BEEF-vdW gives Ba2HfFeO6 in Fm-3m a lowest zone-center optical phonon frequency (negative if imaginary) of 121.3 cm^-1.

HSE06 gives AlInCu2S4 in I-42m (-3% uniaxial strain along [001]) an a of 5.485 Å, a unit-cell edge length c of 10.54 Å, a density of 4.159 g/cc, a mean nearest-neighbour (NN) spacing of 2.306 Å, a shortest S nearest-neighbour distance of 2.265 Å and a first-shell S bond distance (max.) of 2.479 Å.

PBEsol predicts that Al4PN3 in Pm-3m has a harmonic average of the effective mass of holes over crystal directions of 0.417 m_0, a polycrystalline shear modulus in the Voigt-Reuss-Hill approximation of 157.4 GPa, a Young's modulus (Voigt–Reuss–Hill average) of 370.1 GPa, a frequency of the highest optical mode at Γ in the computed cell of 702.4 cm^-1, a Poisson's ratio νH in the Hill approximation of 0.175 and a vL (polycrystal) of 10.53 km/s.

PBEsol predicts that Al8NiNb2 in P4/mmm has a density of states within about 0.4 eV of the Fermi energy of 0.543 states/eV per atom, a polycrystalline shear modulus in the Voigt-Reuss-Hill approximation of 70.12 GPa, a Young's modulus (Voigt–Reuss–Hill average) of 177.9 GPa, a C11 of 213.8 GPa, a C12 of 69.73 GPa and a C13 of 97.72 GPa.

HSE06 gives SiSn in P63mc a density of 4.499 g/cc, a mean nearest-neighbour (NN) spacing of 2.598 Å, an a of 4.245 Å, a unit-cell edge length c of 20.83 Å and an average distance from the Sn site to its 4 nearest neighbors of 2.601 Å.

BEEF-vdW gives PbAgCsF6 in P312 a calculated band gap Eg of 1.31 eV.

r2SCAN+rVV10 predicts that LiY3Mg2 in P4/mmm (remark: doubtful: it includes the strain energy of another functional's geometry) has a formation energy of -0.04 eV atom⁻¹.

PBEsol predicts that InAsSSe3 in P1 (remark: doubtful) has a mean high-frequency relative permittivity of 9.433 and a directionally averaged long-wavelength refractive index of 3.071.